First-principles data

Within DFT-r2SCAN, NaMoOF2 in C2/c is found to have an energy of formation of -2.3 eV per atom. NaLaS2 in P-3m1 was studied in DFT-r2SCAN, where its energy of formation equals -2.1 eV per atom. Within DFT-PBE, ZrCrGe in Pnma is found to have an energy of formation of -0.5 eV per atom. CsH3Mn in R-3m was studied in r2SCAN+rVV10, where its energy of formation equals -0.2 eV per atom. Rh4Si5 in P2_1/m was studied in DFT-r2SCAN, where its energy of formation equals -0.8 eV per atom. Ca3CrS4 in Cmce was studied in r2SCAN+rVV10, where its energy of formation equals -2.0 eV per atom. Tl2AgSbSe4 in I-42m was studied in DFT-r2SCAN, where its energy of formation equals -0.3 eV per atom. CuKS3Ti in Cmcm was studied in DFT-PBE, where its energy of formation equals -1.1 eV per atom. Within DFT-HSE06, GeO6PbTe in P312 is found to have an energy of formation of -1.3 eV per atom. Al2H2PdSr in Cmcm (spin polarisation off) was studied in DFT-r2SCAN, where its energy of formation equals -0.4 eV per atom. Within DFT-r2SCAN, half-Heusler BiPdSc in F-43m is found to have an energy of formation of -0.9 eV per atom. Within DFT-PBE, B2Ir5Mg2Si in P4/mbm is found to have an energy of formation of -0.6 eV per atom. Fe4Ge4U3 in Immm was studied in DFT-PBE, where its energy of formation equals -0.3 eV per atom. BaCF2O2 in C2/m was studied in DFT-r2SCAN, where its energy of formation equals -2.7 eV per atom. BiBr2EuO2 in P4mm was studied in r2SCAN+rVV10, where its energy of formation equals -2.0 eV per atom. Ta3VOs2B3 in Pmma was studied in DFT-PBE, where its energy of formation equals -0.6 eV per atom.